DFT results

According to r²SCAN+rVV10, C5H9BrI5N5O [#2] has a H–O nearest-neighbor distance of 0.97 Å, a H–N nearest-neighbor distance of 1.02 Å, a C–H nearest-neighbor distance of 1.08 Å, a C–N nearest-neighbor distance of 1.31 Å, a H–Br nearest-neighbor distance of 2.15 Å and a NN I–I separation of 2.81 Å.

At the r²SCAN+U level, NaUIBr4 [#12] shows a U–Br nearest-neighbor distance of 2.73 Å, a Na–Br nearest-neighbor distance of 2.91 Å and a U–I nearest-neighbor distance of 3.10 Å.